Calculated properties

Within r²SCAN, Cu2ZnSiSe4 (Pmn21) is found to have a r2SCAN electronic dielectric constant of 8.01. BiIn7Si8O28 (C2) was studied in r²SCAN, where its r2SCAN electronic dielectric constant equals 3.33. defect chalcopyrite mercury gallium selenide was studied in r²SCAN, where its r2SCAN electronic dielectric constant equals 7.61. Within r²SCAN, AgAlGeSe₄ (I4̄) is found to have a r2SCAN electronic dielectric constant of 6.98.